We ran r2SCAN on tetragonal SrNbO3 (external pressure of 2.5 GPa) and found that its density of states N(E) averaged over approximately E_F ± 0.2 eV is 0.248 states/eV per atom.
We ran HSEsol on monoclinic GeTiO4 [#4] and found that its calculated bandgap is 5.87 eV.
We ran PBEsol on tetragonal Ga4P3As [#115] (biaxial ε_∥ = -2.4%, (001) plane) (remark: without LO-TO splitting) and found that its highest phonon wavenumber at q = 0 (without LO–TO splitting) is 396 1/cm.
We ran LDA on hexagonal NbMo2TaS8 [#187] and found that its average volume per atom is 17.4 Å3/atom.
When monoclinic CdHg2S3 [#8] (biaxial ε_∥ = -2%, (100) plane) is calculated with PET-MAD-S 1.6+D3(BJ) (machine-learned potential), the average volume per atom is 25.0 Å3/atom.
We ran revPBE on MnNiF4 [Cmmm] (+2% biaxial strain in the (001) plane) and found that its net spin moment is 0.50 Bohr magnetons per atom.
We ran PBE on paraelectric hexagonal YMnO3 [#194] (biaxial ε_∥ = +2%, (10-10) plane) and found that its lattice parameter c is 11.56 Å, its crystal density is 4.909 g/cm^3, its shortest center-to-vertex distance in the Mn coordination polyhedron is 1.909 Å and its strain perpendicular to the (10-10) plane is -2.141 %. In the lab, unstrained YMnO3 (hexagonal, P63cm) shows a density of 5.14 g/cm³ (single crystal).
When trigonal Sn2CGe [#156] is calculated with PBEsol, the density of states N(E) averaged over approximately E_F ± 0.4 eV is 0.197 states/eV per atom.
We ran PBE on hexagonal TiTa8AlC6 [#187] and found that its enthalpy of formation is -0.58 eV/atom.
We ran AM05 on trigonal TaSi5C6 [#156] and found that its density of states N(E) averaged over approximately E_F ± 0.4 eV is 0.185 states/eV per atom.
When tetragonal Ge3STe2 [#139] is calculated with MACE-MPA-0 (machine-learned potential), the enthalpy of formation is -0.09 eV/atom.
We ran LDA on rhombohedral TiScO3 [#161] (lattice fixed to that of TiInO3) and found that its mean nearest-neighbour distance is 2.027 Å and its average distance from the Sc site to its 6 nearest neighbors is 2.157 Å.